## TiPt2Cu (I4/mmm), substitutional Ta impurity at the Ti site (Ta_Ti), 20% Ta-doped
DFT (PBEsol) results
average DOS within approximately ±0.4 eV of the Fermi level: 0.394 states/eV per atom